We ran PET-OMat-S (machine-learned potential) on SiGe (space group P-3m1) (+2.4% biaxial strain in the (11-20) plane) and found that its strain energy is 12.87 meV atom⁻¹ and its mean in-plane stress σ∥ (positive = tensile) is 3.758 GPa.
When Sc2InGaO6 (space group P-3m1) (-1% biaxial strain in the (0001) plane) is calculated with LDA, the strain energy is 3.415 meV atom⁻¹ and the mean in-plane stress σ∥ (positive = tensile) is -4.548 GPa.
When FeCoPtNi (space group Pmmm) (+1.6% biaxial strain in the (010) plane) is calculated with PET-OMat-S (machine-learned potential), the strain energy is 4.154 meV atom⁻¹ and the mean in-plane stress σ∥ (positive = tensile) is 3.255 GPa.
We ran PET-OMat-S (machine-learned potential) on tetragonal Ta2WMo2 (space group I4mm) (-0.75% (001) biaxial strain) and found that its strain energy is 2.438 meV atom⁻¹ and its mean in-plane stress σ∥ (positive = tensile) is -3.156 GPa.
We ran SevenNet-l3i5 (machine-learned potential) on monoclinic AgCu3Ni2Sn2 (space group Pm) (-1% (001) biaxial strain) and found that its strain energy is 1.084 meV atom⁻¹ and its mean in-plane stress σ∥ (positive = tensile) is -1.246 GPa.
When monoclinic FeNiB2 (space group P21/m) (+1.5% strain applied along the [100] axis) is calculated with MACE-MPA-0 (machine-learned potential), the strain energy is 1.676 meV atom⁻¹ and the axial stress under uniaxial loading (tensile positive) is 4.395 GPa.
We ran vdW-DF on rhombohedral MgBi2TiO6 (space group R-3) (-3% (0001) biaxial strain) and found that its strain energy is 19.80 meV atom⁻¹ and its mean in-plane stress σ∥ (positive = tensile) is -8.542 GPa.
When orthorhombic CrMoN2 (space group Pmm2) (-1.5% (001) biaxial strain) is calculated with SevenNet-0 (machine-learned potential), the strain energy is 7.502 meV atom⁻¹ and the mean in-plane stress σ∥ (positive = tensile) is -8.430 GPa.
When an isolated sheet of WS2 (tungsten(IV) sulfide) (isotropic in-plane strain of -2%) is calculated with PBE, the strain energy is 13.42 meV atom⁻¹ and the average in-plane stress (tensile positive) is -3.816 N/m.
When monoclinic Ti2Mo9Cu (space group C2/m) (shear strain of +1.12% between the [100] and [001] directions) is calculated with SevenNet-0 (machine-learned potential), the strain energy is 0.220 meV atom⁻¹ and the τ_shear is 0.410 GPa.
When hexagonal gallium mononitride (+2% (0001) biaxial strain) is calculated with LDA, the strain energy is 11.88 meV atom⁻¹ and the mean in-plane stress σ∥ (positive = tensile) is 8.455 GPa.
When rhombohedral Pb3Sn2S2Se3 (space group R3m) (-3% (001) biaxial strain) is calculated with PBE, the strain energy is 12.88 meV atom⁻¹ and the mean in-plane stress σ∥ (positive = tensile) is -2.354 GPa.
We ran LDA on orthorhombic Pb2AlNbO6 (space group Pmm2) (+1.5% biaxial (001) strain at constant perpendicular cell length) (remark: doubtful) and found that its strain energy is 6.596 meV atom⁻¹.
We ran PBEsol on monoclinic Ga5AlN2P4 (space group Cm) (-3% strain applied along the [010] axis) and found that its strain energy is 7.966 meV atom⁻¹ and its axial stress under uniaxial loading (tensile positive) is -5.101 GPa.
When Li2SrNb2O7 (space group Cmcm) (+1.5% biaxial strain in the (001) plane) is calculated with PBE, the strain energy is 3.359 meV atom⁻¹ and the mean in-plane stress σ∥ (positive = tensile) is 3.068 GPa.
We ran MACE-MPA-0 (machine-learned potential) on monoclinic HfMo3N4 (space group C2/m) (+3.6% strain applied along the [100] axis) and found that its strain energy is 16.50 meV atom⁻¹ and its axial stress under uniaxial loading (tensile positive) is 13.29 GPa.